DFT results

PBEsol on HSE06 geometries predicts that Y on Ge's site in alpha-quartz GeO2 (P3121) (charge 0, spin 1/2, about C1 symmetry, nucleus: O with 1 Ge at 1.81 Å and 1 Y at 2.48 Å, with the most spin) (remark: a lower, rearranged state exists) has an isotropic ¹⁷O hyperfine coupling a of -21.6 MHz, an axial ¹⁷O hyperfine coupling b (A∥ = a + 2b) of -103 MHz, a quadrupole coupling eQVzz/h of ¹⁷O of -9.66 MHz and a net spin on the atom (in its Voronoi cell) of 0.715 electrons.
RPBE//r2SCAN+rVV10 predicts that the reaction O-H* + O-Zr(C5H5)(NMe2)2* → (O)2Zr(C5H5)(NMe2)* + HNMe2 (later ligand exchange; following O-H* + ZrCp(NMe2)3 → O-Zr(C5H5)(NMe2)2* + HNMe2; the grafted Zr is bonded to one O of the surface; one surface proton has also moved) on amorphous Ta2O5 surface with an OH density of 4.7 nm⁻² (lateral cell area of 1.27 nm²) (remark: not checked against measurements; one patch of a glass that a learned potential made; the starting surface has a lower form) has a reaction energy (to the separated products) of -0.21 eV, a reaction energy (to the separated products, at the best site found) of -0.63 eV, a reaction energy (to the adsorbed products, before desorption) of 0.13 eV and a desorption energy of the gaseous product of -0.34 eV.
GGA-PBEsol predicts that the solute Mn on the (0001) surface of ruthenium (No. 194) (Mn substituting for a step-edge Ru atom at the close-packed A step (square microfacet), one per 8.1 Å of step, unreconstructed vicinal (01-19) surface, alternating A and B steps, mean terrace width 10.5 Å) (remark: converged only to about 0.04 eV) has a change in the work function from the clean surface's of -0.01 eV.
ωB97M-V/SMD//B3LYP-D4 with no outer waters predicts that aqueous [Ce(SO4)(OH)(H2O)7]⁺ (tricapped trigonal prismatic, singlet, ligand bound by 1 sulfuryl O; ligand, in any protonation state: sulfate) has a HOMO energy of -10.174 eV, a LUMO energy (may be a diffuse state) of -1.946 eV, a continuum solvation energy of -571.0 kJ/mol and a dipole moment (about the center of mass) of 28.56 D.